DFT results

Formula & Space group & System & Method & Remark & Result \\
\hline
reaction cyclo[CH2CH2CH2CH2CH2]* → cyclo[CH2CH2CH2CH2CH]* + H* on Si-terminated ZrSi2(021) (axes c < a < b) & - & - & r2SCAN+rVV10//rev-vdW-DF2 & not checked against measurements & reaction energy with each species adsorbed separately -0.90 eV \\
NbCl$_{5}$ + N$_{2}$H$_{4}$ → Nb(NH$_{2}$NH)Cl$_{4}$ + HCl (gas-phase protonolysis) & - & - & r2SCAN-D4//ωB97X-D3(BJ) & the same calculation in ωB97M-V missed its lab check on activation energies & H(TS) − ΣH(isolated starting reactants) at 298 K for step 1 of 2 on the singlet path -26.3 kJ/mol \\
the gas-phase dissociative electron attachment e⁻ + Ni(CO)3(N2) → Ni(CO)2(N2)⁻ + CO & - & - & PBE0-D3(BJ)//ωB97X-D3(BJ) & not checked against measurements; the double hybrid and the other functionals disagree & 0 K thermochemical threshold energy 0.13 eV \\
Ge(111):H (1 H per top Ge) & - & etch step (*Ge)3GeH + HBr(g) → (*Ge)3GeBr + H2(g) (HBr replacing H), 1.25 nm² cell & r2SCAN+rVV10 & its k-points omit Γ, so the gap may be too wide & calculated E$_{g}$ of the thin slab before reaction, surface states included 1.49 eV; calculated transition-state bandgap of the thin slab with surface states 1.21 eV; calculated thin-slab band gap including surface states after the reaction step and removal of any gaseous product 1.49 eV \\
clean C54-TiSi$_{2}$(001) & - & reaction [C6H6N]* + HfCl4 → Cl* + [C6H6N]HfCl3 at a full inhibitor layer of aniline (bound by aniline → C6H6N* + H*; 4.5 per nm²), 1.57 nm² cell, gas at 10 Pa & transition-state theory on optB88-vdW//r2SCAN+rVV10 & not checked against measurements; from a constrained structure, not a true saddle; the slab has a lower form; with estimated vibrations & lg(r$_{net}$ / s⁻¹) per site, competing pathways excluded, T = 150 °C -15.9; lg(r$_{net}$ / s⁻¹) per site, competing pathways excluded, T = 250 °C -13.0; lg(r$_{net}$ / s⁻¹) per site, competing pathways excluded, T = 350 °C -11.0 \\
Zr-substituted perovskite SrTiO$_{3}$ (1 Zr on Ti sites per 4 formula units) & - & (001) film at -1% biaxial strain, space group P1, pseudocubic axes a ≤ b, single domain at 0 K and fixed strain & DFT (LDA) & the same calculation in r2SCAN+rVV10 missed its lab check; for one orientation of the dopants; the cell is polar, so this may be a frozen ferroelectric's response; omits the quantum motion that keeps real SrTiO3 non-polar & min. principal dielectric constant (static) 46.2; principal static dielectric constant ε$_{2}$ (ε$_{1}$ ≤ ε$_{2}$ ≤ ε$_{3}$) 259; static dielectric constant ε$_{s}$ (largest principal component) 281 \\
interstitial H at the coincidence interface of Al-terminated θ-CuAl2(001) with two sheets of graphene & - & one solute atom per 1.08 nm², matched at 3:20 surface cells, rotated by 15°, graphene strained by 3.5% and -0.4% & RPBE+D4 & the same calculation in r2SCAN missed its lab check; an idealized interface, with no sites tried inside the graphene & change in ideal cleavage energy per impurity atom with the impurity staying on graphene (Rice–Wang, negative if weakening) 1.47 eV \\
bare (110) face of tungsten & - & reaction CoCp(CO)2 → C7H4CoO2* + H* (by C-H scission; CoCp(CO)2 = dicarbonyl(cyclopentadienyl)cobalt), 1.13 nm² cell & r2SCAN+rVV10 & - & d$_{TS}$(C–H) of the bond cleaved in the reaction 1.43 Å; lower bound on ν$_{imag}$ of the transition state 863 cm-1 \\
amorphous SiO$_{2}$ with 4.1 OH/nm² & - & reaction O-H* + AlCl3 → O-AlCl2* + HCl, 1.45 nm² cell, gas at 10 Pa & transition-state theory on HSE06-D3(BJ)//r2SCAN+rVV10 & r2SCAN+rVV10 missed its lab check on sticking probabilities; one patch of a glass that a learned potential made; the adsorbed and transition states count from slightly different forms of the surface; the slab has a lower form & lg(r$_{net}$ / s⁻¹) per site, competing pathways excluded, T = 150 °C 3.6; lg(r$_{net}$ / s⁻¹) per site, competing pathways excluded, T = 250 °C 4.3; lg(r$_{net}$ / s⁻¹) per site, competing pathways excluded, T = 350 °C 4.3; lg(r$_{net}$ / s⁻¹) per site, competing pathways excluded, T = 450 °C 4.2 \\
wurtzite AlN & - & Mo substituting for Al & G₀W₀@r2SCAN + r2SCAN relaxation energies & less sure for a partly filled d or f shell; an unsure finite-size correction; the host's gap may be too narrow; not converged with the cell's size; not checked against measurements & (3+/2+) triple donor level above the valence band 1.36 eV \\
Sc$_{2}$BC$_{2}$ & I4/mmm & r2SCAN structure & DFT-PBEsol & - & areal ballistic conductance for transport normal to the (001) plane 0.614 ×10¹⁵ S/m²; areal ballistic conductance for transport normal to the (100) plane 0.390 ×10¹⁵ S/m²; areal ballistic conductance for transport normal to the (110) plane 0.406 ×10¹⁵ S/m²; areal ballistic conductance for transport normal to the (101) plane 0.436 ×10¹⁵ S/m²; areal ballistic conductance for transport normal to the (111) plane 0.435 ×10¹⁵ S/m² \\
Ta3B2 & P4/mbm & - & DFT (r2SCAN) & not checked against measurements & PDOS_Ta-s(E$_{F}$)/ΣPDOS(E$_{F}$) 4 %; Ta p contribution to the projected density of states at the Fermi level 4 %; Ta d contribution to the projected density of states at the Fermi level 79 %; PDOS_B-s(E$_{F}$)/ΣPDOS(E$_{F}$) 1 %; B p contribution to the projected density of states at the Fermi level 13 % \\
rutile SnO2 & P42/mnm & Na on Sn's site, charge -3, no free-carrier scattering, 1e20 defects/cm³, averaged over directions & HSE06 (partly with r2SCAN force constants) + T-matrix and Boltzmann transport & the same calculation in r2SCAN missed its lab check on dopants that give free carriers; the change in the bonds probably reaches beyond the atoms calculated & κ$_{lat}$ at 300 K with the defects modeled as pure mass disorder 41.2 W/(m·K) \\
RuCpEt(CO)2 adsorbed on bare Cu(111) & - & coverage 1.14 per nm², intact & r2SCAN+rVV10 & - & min. d(H–Cu), adsorbate H to surface Cu 1.99 Å; largest-magnitude change in C-H bond length on adsorption (signed) 0.022 Å; largest-magnitude change in Ru-C bond length on adsorption (signed) -0.011 Å \\
InGaZnO$_{4}$ in a low-density amorphous state at 5.53 g/cm³ & - & O atom (bonded to 2 In and 2 Zn at 2.05 to 2.14 Å), defect-free, quenched sample 6 & DFT (r2SCAN) & such values missed their lab check; a learned potential made the glass & C_Q(¹⁷O) -3.16 MHz; quadrupolar asymmetry parameter η$_{Q}$ 0.78 \\
aqueous-phase scission of the aluminum–nitrogen bond in Al(OH)$_{2}$(H$_{2}$O)-NHAl(OH)$_{2}$(H$_{2}$O) (a molecular model for AlN) by H$_{3}$PO$_{4}$ & - & 3 further explicit waters, etchant at 1 mol/L, a path on which the metal first binds the new group & ωB97M-V/SMD//B3LYP-D4 & this method missed its lab check; the change with temperature is unreliable; the metal has fewer neighbors than in many solids, so may react far more easily than its film; the metal may hold too few waters; ωB97M-V's barriers on metals are below measured ones; forms with a further bridge, which can be much lower, were left out & Gibbs energy of activation at 80 °C taken as the largest increase from the reactants or any preceding minimum 53.7 kJ/mol; base-10 logarithm of the per-bond Eyring rate in s⁻¹ at 80 °C and an etchant concentration of 1 mol L⁻¹ 4.9; Gibbs energy of activation at 160 °C taken as the largest increase from the reactants or any preceding minimum 52.6 kJ/mol; base-10 logarithm of the per-bond Eyring rate in s⁻¹ at 160 °C and an etchant concentration of 1 mol L⁻¹ 6.6 \\
IrF$_{4}$ adsorbed on the Ir(211) surface & - & - & r2SCAN+rVV10//rev-vdW-DF2 & the same calculation in rev-vdW-DF2 missed its lab check on binding energies; some starts fell apart, so it may be short-lived & G$_{ads}$ (harmonic), 10 Pa, 200 °C -2.21 eV; G$_{ads}$ (harmonic), 10 Pa, 300 °C -1.95 eV; G$_{ads}$ (harmonic), 10 Pa, 400 °C -1.69 eV \\
gas-phase dissociative ionization e⁻ + ZnEtCl → ZnEt + Cl⁺ + 2 e⁻ & - & - & PBE0-D3(BJ)//ωB97X-D3(BJ) & not checked against measurements & 0 K thermochemical threshold energy 17.54 eV \\
the aqueous reaction H2O2 + Si(OH)3(OGe(OH)3) → Ge(OH)3(OOH) + Si(OH)4 & - & undissociated molecules at 1 mol/L in pure water, no explicit solvent & ωB97M-V/C-PCM//B3LYP-D4 & checked against only a few measurements & ΔG of reaction (25 °C) 20.3 kJ/mol \\
aqueous cleavage of the Si-O bond of Si(OCH3)2(CH2OC(O)(C(CH3)(=CH2)))-OCH3 by acid hydrolysis with H3O⁺ & - & 3 further explicit waters, etchant at 1 mol/L, associative path & r2SCAN-D4/SMD//B3LYP-D4 & this method missed its lab check; probably too high, as the hydronium must stay beside the bond & Gibbs energy of activation at 25 °C taken as the largest increase from the reactants or any preceding minimum 63.1 kJ/mol; base-10 logarithm of the per-bond Eyring rate in s⁻¹ at 25 °C and an etchant concentration of 1 mol L⁻¹ 1.7 \\
1L-PtSe$_{2}$ on polar 1L-Ga$_{2}$S$_{3}$ (α-In$_{2}$Se$_{3}$ type) & - & 1×1 on 1×1 cells, the polar layer strained to fit, the polar layer's dipole towards PtSe2, which lies on its fourfold side & rev-vdW-DF2 with spin-orbit coupling & not checked against measurements & valence-band maximum (VBM) energy referenced to the upper vacuum level, at a fraction 0.25 of the path from Γ to K -5.679 eV; layer-resolved VBM weight (layer 1, numbered bottom to top) 13 %; layer-resolved VBM weight (layer 2, numbered bottom to top) 87 %; CBM with respect to the top-surface vacuum level (at 0.44 of the distance from Γ to M) -4.519 eV; layer-resolved CBM weight (layer 1, numbered bottom to top) 5 %; layer-resolved CBM weight (layer 2, numbered bottom to top) 95 % \\
Ti$_{5}$Si$_{3}$ & P6$_{3}$/mcm & Mo diffusion by exchange with a vacancy, on Ti's site, paired with a vacancy of Ti & DFT (r2SCAN) & not checked against measurements; a lower path may be missing; activation energies built on it missed their lab check & E$_{m}$ along [001] 3.19 eV; upper-bound activation energy for migration in three dimensions 4.34 eV; E$_{saddle}$,max (solute hops) − E$_{min}$ (solute–vacancy pair) 2.93 eV \\
amorphous In-Ga mixed oxide with a molar In-to-Ga ratio of 2:1 & - & O atom (bonded to 3 In at 2.09 to 2.15 Å), defect-free, quenched sample 1 & HSE06 on r2SCAN geometries & such values missed their lab check; a learned potential made the glass & C_Q(¹⁷O) 5.30 MHz \\
amorphous LaAlO$_{3}$ network & - & reaction La-O + H2O → La-OH + H-O of one molecule with one La-O bond, at one 2.5 Å bond picked as typical, with the attacked La bonded to 8 O, and the leaving O to 1 Al and 3 La at angles of 92°, 98° and 104° to the bond & r2SCAN+rVV10 & a learned potential made the glass; other bonds change too; rough, as the saddle's unstable mode wasn't resolved; the attacked bond doesn't fully break; a higher saddle may lie on the way & ZPE(TS) − ZPE(free gas) − ZPE(empty glass) 0.05 eV \\
the gas-phase dissociation SiH2(OEt)⁺ → SiH(OEt) + H⁺ & - & - & ωB97M-V//ωB97X-D3(BJ) & not checked against measurements & energy change on dissociation at 0 K 8.85 eV \\
rocksalt-structured GaN with 4.17% of its cation sites taken by Ca and 4.17% by Hf & - & stress-free, one quasi-random Ga44Ca2Hf2N48 cell & r2SCAN+rVV10 & - & effective coordination number (ECN) of N 5.8; mean interatomic distance from N to its bonded neighbors 2.120 Å \\
aluminum (100) surface, bare before adsorption, with 18.9 × 10¹⁴ F atoms/cm² adsorbed & - & reaction 1/2 F2(g) → F(surface), 1.27 nm² cell & RPBE//r2SCAN+rVV10 & r2SCAN+rVV10 missed its lab check; a rebuilt layer, which a real surface needn't reach & mean reaction energy between zero coverage and this coverage -4.27 eV; mean differential reaction energy over the coverage step from 12.6 per nm² to this coverage -4.38 eV \\
reaction of TaF$_{5}$ gas with 5 Al(CH$_{3}$)$_{3}$ gas to form solid tantalum, 5 Al(CH$_{3}$)$_{2}$F(g) and 5 CH$_{3}$(g) & - & - & rev-vdW-DF2 & this method missed its lab check, putting depositions too far uphill & ΔE$_{elec}$ of reaction 7.09 eV; ΔG$_{rxn}$ (200 °C, each gas at 1 bar) 3.91 eV; ΔG$_{rxn}$ (300 °C, each gas at 1 bar) 3.33 eV; ΔG$_{rxn}$ (400 °C, each gas at 1 bar) 2.76 eV \\
Mo$_{2}$N & I4$_{1}$/amd & Ni substituting for Mo, rich limits set by the pure elements or spontaneous vacancies, ignoring other compounds & DFT (r2SCAN) & not checked against measurements; the host's order may not be its lowest; the perfect host can distort, which makes this less sure; may not be converged with the cell's size & heat of solution of bulk nickel at the Mo-rich limit -0.06 eV; heat of solution of bulk nickel at the N-rich limit -0.08 eV \\
unsupported 6-cation-layer slab model of the brookite TiO$_{2}$ (100) surface & - & indexed on a 9.2 × 5.4 × 5.1 Å cell, in-plane lattice relaxed, with areas as cut, bare & r2SCAN+rVV10 & this method missed its lab check & percent change in the distance between cation planes 1 and 2 with respect to the bulk (counting inward from each surface and averaging the two) -5.8 %; percent change in the distance between cation planes 2 and 3 with respect to the bulk (counting inward from each surface and averaging the two) -1.5 %; percent change in the distance between cation planes 3 and 4 with respect to the bulk (counting inward from each surface and averaging the two) -3.0 % \\
Ti_Al substitution at the Σ5 (210)[001] STGB in Cu3Au-type Al$_{3}$Sc & - & 0.89 solute atoms per nm² & DFT (r2SCAN) & the functionals differ on the solute's moment & Ti impurity moment 1.16 Bohr magnetons \\
Ge dangling bond (backed by three O) with added H near the interface of nitrided GeO2 on Ge(001) & - & 5.1 Å into the amorphous GeO2 from interface 1 & HISS & one site in one model; the defect moves or rebonds away from this site; a lower structure may be missing; not checked against measurements & binding energy relative to an isolated H atom with the Fermi level at the Ge valence band maximum (positive = bound) 3.30 eV \\